Computed values

* N24 Pb1 Ta8 Zn15 (#1), element: Pb: a learned potential, harmonic, on a structure that the potential relaxed and DFT didn't minimum optical mode frequency at Γ from a machine-learning force field (MLFF, imaginary modes negative) 56 cm^-1, highest zone-centre mode wavenumber from an ML force field neglecting LO/TO splitting 860 cm^-1, minimum phonon frequency over cell-doubling q-points with a machine-learned interatomic potential (negative values denote imaginary frequencies) 37 cm^-1, imaginary soft-mode frequency from an ML potential (most negative value, 0 if none) 0 cm^-1, phonon ω_max (MLIP) 871 cm^-1, first moment of the normalised phonon DOS from a machine-learned potential 354 cm^-1
* As8 Ca2 La1 Li1 O32 Zr4 (#121), element: Li: a learned potential, harmonic, on a structure that the potential relaxed and DFT didn't minimum optical mode frequency at Γ from a machine-learning force field (MLFF, imaginary modes negative) 65 cm^-1, highest zone-centre mode wavenumber from an ML force field neglecting LO/TO splitting 971 cm^-1, minimum phonon frequency over cell-doubling q-points with a machine-learned interatomic potential (negative values denote imaginary frequencies) 47 cm^-1, imaginary soft-mode frequency from an ML potential (most negative value, 0 if none) 0 cm^-1, phonon ω_max (MLIP) 994 cm^-1, first moment of the normalised phonon DOS from a machine-learned potential 413 cm^-1
* N11 Si6 Y3 (#100): a learned potential, harmonic, on a structure that the potential relaxed and DFT didn't minimum optical mode frequency at Γ from a machine-learning force field (MLFF, imaginary modes negative) 91 cm^-1, highest zone-centre mode wavenumber from an ML force field neglecting LO/TO splitting 1212 cm^-1, minimum phonon frequency over cell-doubling q-points with a machine-learned interatomic potential (negative values denote imaginary frequencies) 74 cm^-1, imaginary soft-mode frequency from an ML potential (most negative value, 0 if none) 0 cm^-1, phonon ω_max (MLIP) 1243 cm^-1, first moment of the normalised phonon DOS from a machine-learned potential 532 cm^-1
* Ge6 Sc1 V6 (#191): a learned potential, harmonic, on a structure that the potential relaxed and DFT didn't minimum optical mode frequency at Γ from a machine-learning force field (MLFF, imaginary modes negative) 118 cm^-1, highest zone-centre mode wavenumber from an ML force field neglecting LO/TO splitting 340 cm^-1, minimum phonon frequency over cell-doubling q-points with a machine-learned interatomic potential (negative values denote imaginary frequencies) 62 cm^-1, imaginary soft-mode frequency from an ML potential (most negative value, 0 if none) 0 cm^-1, phonon ω_max (MLIP) 341 cm^-1, first moment of the normalised phonon DOS from a machine-learned potential 216 cm^-1
* orthorhombic lanthanum yttriate: a learned potential, harmonic, on a structure that the potential relaxed and DFT didn't minimum optical mode frequency at Γ from a machine-learning force field (MLFF, imaginary modes negative) 73 cm^-1, highest zone-centre mode wavenumber from an ML force field neglecting LO/TO splitting 621 cm^-1, minimum phonon frequency over cell-doubling q-points with a machine-learned interatomic potential (negative values denote imaginary frequencies) -7 cm^-1, phonon ω_max (MLIP) 621 cm^-1
* In15 Mn1 S8 Se16 (#1): a learned potential, harmonic, on a structure that the potential relaxed and DFT didn't minimum optical mode frequency at Γ from a machine-learning force field (MLFF, imaginary modes negative) 14 cm^-1, highest zone-centre mode wavenumber from an ML force field neglecting LO/TO splitting 371 cm^-1, minimum phonon frequency over cell-doubling q-points with a machine-learned interatomic potential (negative values denote imaginary frequencies) -12 cm^-1, imaginary soft-mode frequency from an ML potential (most negative value, 0 if none) -12 cm^-1, phonon ω_max (MLIP) 376 cm^-1
* magnesium metastannate (#161): a learned potential, harmonic, on a structure that the potential relaxed and DFT didn't minimum optical mode frequency at Γ from a machine-learning force field (MLFF, imaginary modes negative) 201 cm^-1, highest zone-centre mode wavenumber from an ML force field neglecting LO/TO splitting 733 cm^-1, minimum phonon frequency over cell-doubling q-points with a machine-learned interatomic potential (negative values denote imaginary frequencies) 122 cm^-1, imaginary soft-mode frequency from an ML potential (most negative value, 0 if none) 0 cm^-1, phonon ω_max (MLIP) 795 cm^-1, first moment of the normalised phonon DOS from a machine-learned potential 398 cm^-1
* Ag2Ta4O11 (R-3c): a learned potential, harmonic, on a structure that the potential relaxed and DFT didn't minimum optical mode frequency at Γ from a machine-learning force field (MLFF, imaginary modes negative) 35 cm^-1, highest zone-centre mode wavenumber from an ML force field neglecting LO/TO splitting 898 cm^-1, minimum phonon frequency over cell-doubling q-points with a machine-learned interatomic potential (negative values denote imaginary frequencies) 31 cm^-1, imaginary soft-mode frequency from an ML potential (most negative value, 0 if none) 0 cm^-1, phonon ω_max (MLIP) 907 cm^-1, first moment of the normalised phonon DOS from a machine-learned potential 344 cm^-1
* distrontium stannate (#55): a learned potential, harmonic, on a structure that the potential relaxed and DFT didn't minimum optical mode frequency at Γ from a machine-learning force field (MLFF, imaginary modes negative) 95 cm^-1, highest zone-centre mode wavenumber from an ML force field neglecting LO/TO splitting 622 cm^-1, minimum phonon frequency over cell-doubling q-points with a machine-learned interatomic potential (negative values denote imaginary frequencies) 55 cm^-1, imaginary soft-mode frequency from an ML potential (most negative value, 0 if none) 0 cm^-1, phonon ω_max (MLIP) 668 cm^-1, first moment of the normalised phonon DOS from a machine-learned potential 304 cm^-1